First-principles data

interface between CuPd (110) and Sc2Si2O7 (111); r²SCAN+rVV10; interfacial distance: 2.03 angstrom
interface between Ti (0001) and LaScO3 (100); r²SCAN+rVV10; interfacial distance: 1.23 angstrom
interface between Pt (001) and LaOBr (001); r²SCAN+rVV10; interfacial distance: 2.53 angstrom
Ru(0001) on Y2SiO5(−111) (X2 oxyorthosilicate structure); r²SCAN+rVV10; interfacial distance: 2.12 angstrom
interface between AgMg (110) and BaO-terminated BaZrO3 (001); r²SCAN+rVV10; interfacial distance: 2.84 angstrom
interface between Pb (001) and baddeleyite-type ZrO2 (001); r²SCAN+rVV10; interfacial distance: 2.39 angstrom
interface between Au (001) and SrSnO3 (001); r²SCAN+rVV10; interfacial distance: 1.76 angstrom
Pt3Sn(111) on Ga2O3(100) (β-gallia structure); r²SCAN+rVV10; interfacial distance: 2.46 angstrom